First-principles data

HISS predicts that Sc on Hf's site next to a vacancy of O in monoclinic HfO2 in P21/c (on the O site with 3 Hf neighbours at a mean 2.08 Å, net spin 0 μB at charge +1 and 1 μB at charge 0, in a metastable form at charge 0) (remark: the host also self-traps holes; such values missed their lab check) has a vertical emission energy for recombination of a valence band hole with the defect in charge state 0 of 3.34 eV and a vertical photoionisation energy for hole release from charge state +1 of 6.07 eV.